Calculated properties

formula & symmetry & case & theory & remark & result & observed \\
\hline
ScMn3Au12 & P4/mmm & - & MACE-MPA-0 (machine-learned potential) & not the ground state & lowest zone-center optical phonon frequency (negative if imaginary) 28.16 cm⁻¹ & - \\
r-boron nitride & - & +4.5% shear strain between [1-100] and [11-20] & GFN1-xTB (tight binding) & doubtful & conduction-band effective mass 1.09 m_e & - \\
B20 manganese silicide & - & at 15 GPa & WC & - & DOS within ~0.2 eV of E$_{F}$ 0.741 states/eV per atom; spin polarization near the Fermi level -18.64 %; maximum local spin moment 0.776 μB & MnSi (B20, P213) at ambient pressure: ordered moment 0.4 μB (for Mn, approximate, helical ordered state) \\
MnPd$_{8}$ & I4/mmm & - & r²SCAN & - & DOS within ~0.2 eV of E$_{F}$ 0.857 states/eV per atom; spin polarization near the Fermi level -30.22 %; maximum local spin moment 4.264 μB & - \\
BaPdAgBiSb & Pma2 & at 1.5 GPa & PBEsol & - & mean atomic volume 25.2 Å^3/atom & - \\
Cu$_{3}$Pb & Pmmn & - & r²SCAN & - & D$_{calc}$ 10.56 g cm⁻³; mean nearest-neighbour distance 2.558 Å; unit-cell edge length a 4.179 Å; b 5.403 Å; unit-cell edge length c 5.544 Å; mean bond length between the Pb site and its 12 nearest neighbours 2.943 Å & - \\
In$_{4}$BSb$_{2}$As$_{3}$ & R3m & - & PBEsol & - & E$_{form}$ 0.18 eV per atom & - \\
PdSBr & C2/m & +3% biaxial strain in the (001) plane & vdW-DF-cx & - & E$_{strained}$ − E$_{unstrained}$ 8.744 meV per atom; direction-averaged in-plane stress σ$_{ip}$ (positive for tension) 2.008 GPa & - \\
ordered La$_{4}$PtSeTe$_{0.5}$S$_{1.5}$ & C2/m & -2.25% biaxial strain in the (100) plane & LDA & - & calculated E$_{g}$ 0.00 eV & - \\
RbAgC$_{2}$ & P4$_{2}$/mmc & on the lattice of CsAgC2 & HSE06 & - & strong-absorption onset (α = 10 μm⁻¹) 4.183 eV; reflectance at 589 nm 6.901 %; real part of the complex refractive index at 589 nm 1.713; optical extinction coefficient at a wavelength of 589 nm 0.000; real part of the complex refractive index at 193 nm 1.387; optical extinction coefficient at a wavelength of 193 nm 0.603 & - \\
chromium diselenide & - & sheet & PET-OMat-S (machine-learned potential) & not the ground state; without LO-TO splitting & highest optical phonon frequency at Γ 252 cm⁻¹ & - \\
C$_{7}$H$_{3}$F$_{2}$As & P2$_{1}$/m & - & r2SCAN+D3(BJ) & - & D$_{calc}$ 1.922 g cm⁻³; mean nearest-neighbour distance 1.256 Å; unit-cell edge length a 3.869 Å; b 7.633 Å; unit-cell edge length c 11.71 Å; β (conventional cell) 90.94 ° & - \\
CsIn$_{2}$P & I4$_{1}$/amd & - & MACE-MPA-0 (machine-learned potential) & without LO-TO splitting & highest optical phonon frequency at Γ 119 cm⁻¹ & - \\
KReBr$_{6}$ & R$\bar{3}$ & - & r²SCAN & - & magnetization M 0.25 Bohr magnetons per atom & - \\
Au4In3Sn3Sb2 & R3m & +1% biaxial strain in the (0001) plane & r²SCAN & - & calculated E$_{g}$ 0.00 eV & - \\
Ba$_{2}$CoB$_{2}$O$_{6}$ & R$\bar{3}$m & +2.4% biaxial strain in the (0001) plane & PBEsol & - & mean atomic volume 12.4 Å^3/atom & - \\